Computed values

crystal; method; remark; result
amorphous Al2O3/NiRe interface; r2SCAN; "a learned potential made the glass; this method failed a lab check: effective work function on HfO₂"; effective metal work function 4.31 eV
AlCd on amorphous Al2O3; r2SCAN; "a learned potential made the glass; this method failed a lab check: effective work function on HfO₂"; effective metal work function 3.68 eV
amorphous HfO2/AgY interface; r2SCAN; "a learned potential made the glass; this method failed a lab check: effective work function on HfO₂"; effective metal work function 3.35 eV
amorphous ZrO2/Cr3Ru interface; r2SCAN; "a learned potential made the glass; this method failed a lab check: effective work function on HfO₂"; effective metal work function 4.21 eV
amorphous Al2O3/BaTi interface; r2SCAN; "a learned potential made the glass; this method failed a lab check: effective work function on HfO₂"; effective metal work function 3.26 eV
amorphous ZrO2/Sb3Ni interface; r2SCAN; "a learned potential made the glass; this method failed a lab check: effective work function on HfO₂"; effective metal work function 4.70 eV
amorphous Al2O3/Ti3Hf interface; r2SCAN; "a learned potential made the glass; this method failed a lab check: effective work function on HfO₂"; effective metal work function 3.69 eV
Pt3Sr on amorphous Al2O3; r2SCAN; "a learned potential made the glass; this method failed a lab check: effective work function on HfO₂"; effective metal work function 3.68 eV
amorphous HfO2/Ta3Ba interface; r2SCAN; "a learned potential made the glass; this method failed a lab check: effective work function on HfO₂"; effective metal work function 3.21 eV
amorphous HfO2/Hf3Sc interface; r2SCAN; "a learned potential made the glass; this method failed a lab check: effective work function on HfO₂"; effective metal work function 3.48 eV
amorphous SiO2/HfOs interface; r2SCAN; a learned potential made the glass; "effective metal work function 3.85 eV; work function of the separated electrode 3.41 eV; ideal work of separation with unrelaxed surfaces 2.65 J/m²"
amorphous SiO2/RuTa interface; r2SCAN; a learned potential made the glass; "effective metal work function 4.14 eV; work function of the separated electrode 4.17 eV; ideal work of separation with unrelaxed surfaces 1.78 J/m²"
amorphous Al2O3/CaIr interface; r2SCAN; "a learned potential made the glass; this method failed a lab check: effective work function on HfO₂"; effective metal work function 3.34 eV
amorphous ZrO2/AgIr interface; r2SCAN; "a learned potential made the glass; this method failed a lab check: effective work function on HfO₂"; effective metal work function 4.11 eV
amorphous SiO2/Ni3Mn interface; r2SCAN; a learned potential made the glass; "effective metal work function 4.24 eV; work function of the separated electrode 4.41 eV; ideal work of separation with unrelaxed surfaces 0.712 J/m²"
HfRh on amorphous SiO2; r2SCAN; a learned potential made the glass; "effective metal work function 4.06 eV; work function of the separated electrode 3.64 eV; ideal work of separation with unrelaxed surfaces 2.13 J/m²"
amorphous HfSiO4/MgMo interface; r2SCAN; "a learned potential made the glass; this method failed a lab check: effective work function on HfO₂"; effective metal work function 3.74 eV
amorphous SiO2/AlZr interface; r2SCAN; a learned potential made the glass; "effective metal work function 3.79 eV; work function of the separated electrode 3.85 eV; ideal work of separation with unrelaxed surfaces 1.10 J/m²"
amorphous Al2O3/W3Sn interface; r2SCAN; "a learned potential made the glass; this method failed a lab check: effective work function on HfO₂"; effective metal work function 4.45 eV
amorphous HfO2/PdY interface; r2SCAN; "a learned potential made the glass; this method failed a lab check: effective work function on HfO₂"; effective metal work function 3.41 eV
amorphous ZrO2/AlNb interface; r2SCAN; "a learned potential made the glass; this method failed a lab check: effective work function on HfO₂"; effective metal work function 3.73 eV
amorphous SiO2/Sb3Mo interface; r2SCAN; a learned potential made the glass; "effective metal work function 4.49 eV; work function of the separated electrode 4.38 eV; ideal work of separation with unrelaxed surfaces 0.062 J/m²"